DFT results

compound; symmetry; case; method; remark; formation energy [eV/atom]
SrMg2Bi2; P-3m1; -; rSCAN; doubtful: it includes the strain energy of another functional's geometry; -0.76
orthorhombic ordered Hf0.25Zr0.75N; Cmmm, No. 65; -; r²SCAN; -; -1.99
trigonal NbTaSi2C4; P3m1, No. 156; 2/2 superlattice; PET-OMAD-S (machine-learned potential); -; 0.10
monoclinic Sn4S2SeTe; Pm, No. 6; -; GGA-PBEsol; -; -0.39
monoclinic ordered Hf0.5Ti0.5N; C2/m, No. 12; -; r2SCAN+rVV10; doubtful: it includes the strain energy of another functional's geometry; -2.05
monoclinic Zr2TiHfN4; Cm, No. 8; 1/1 superlattice; optB86b-vdW; doubtful: it includes the strain energy of another functional's geometry; -1.95
rhombohedral Ca2N; R-3m, No. 166; -; PET-OMat-S (machine-learned potential); -; -0.80
monoclinic Ti2ZrHfSi2Ge2; Pm, No. 6; 2/2 superlattice; PET-MAD-S 1.6 (machine-learned potential); -; -0.77
Ag2CuAl; P4/mmm; -; r²SCAN; doubtful: it includes the strain energy of another functional's geometry; 0.00
orthorhombic Al2VScSb2; F222, No. 22; -; MACE-MPA-0 (machine-learned potential); -; -0.11
WS2; -; freestanding sheet; PBE+D3(BJ); -; -0.87
Cd2AsBr; -; sheet; LDA+SOC; doubtful: it includes the strain energy of another functional's geometry; -0.27